formula & symmetry & theory & unit-cell edge length a [Å] & unit-cell parameter c [Å] & crystal density [g/cm3] & average nearest-neighbor distance ⟨d_NN⟩ [Å] & shortest interatomic contact [Å] \\
\hline
TiZnZr4 & P4/mmm, No. 123 & r²SCAN & 3.143 & 12.59 & 6.383 & 2.983 & 2.928 \\